{"compound": "Ni4Zn", "space_group": "I4/m", "method": "r²SCAN", "quadrupole coupling size (Zn) [MHz]": 0.719, "highest NQR line (Zn) [MHz]": 0.216}
{"compound": "Hf3Zr3FeAl2", "space_group": "P-62m", "method": "r²SCAN", "quadrupole coupling size (Zr) [MHz]": 8.91, "highest NQR line (Zr) [MHz]": 2.64, "field gradient Vzz (Fe) [×10²¹ V/m²]": 7.90, "field gradient's asymmetry (Fe)": 0.00, "field gradient Vzz (Al) [×10²¹ V/m²]": 3.11, "field gradient's asymmetry (Al)": 0.01}